1. ZnNi4Sc (F-43m, cubic), +1.5% biaxial strain in the (001) plane: r2SCAN meta-GGA density 7.554 g/cm³, mean distance to the nearest neighbour 2.479 Å, shortest distance from Zn to its first shell of neighbours 2.739 Å, longest distance from Zn to its first shell of neighbours 2.910 Å, strain normal to the (001) plane -1.466 %